DFT results

Experiment gives O4SbTa (Pna21) a density of 7.5 g/cm³ (stibiotantalite, single crystal, specific gravity). At the r2SCAN+rVV10 level, stibiotantalite (O$_{4}$SbTa) shows a density of 7.63 g/cm³, an energy above competing phases of -40 meV/atom and a cohesive energy of 6.23 eV/atom.